| Compound | Symmetry | Functional | Remark | Result |
|---|---|---|---|---|
| Cd2Cu | I4/mmm | DFT-PBEsol | - | atomic volume 17.0 Å³ per atom |
| Ba2Sc2Ag2S4TeSe | Amm2 | DFT (LDA) | doubtful: it includes the strain energy of another functional's geometry | heat of formation -1.48 eV/atom |
| Ni2La2GeAs | P-6m2, no. 187 | DFT-PBEsol | - | bulk modulus K 101 GPa |
| Cu2Ta | I4/mmm, no. 139 | DFT (r2SCAN) | - | density of states within about 0.4 eV of the Fermi energy 0.707 states/eV per atom; Drude plasma energy ħω_p averaged over directions 7.215 eV; intraband plasma energy for polarisation parallel to the basal plane 7.723 eV; c-axis Drude plasma frequency 6.073 eV; ρ × λ (directional average) 5.819 10⁻¹⁶ Ω m²; product of resistivity and electron mean free path in the ab plane 5.086 10⁻¹⁶ Ω m² |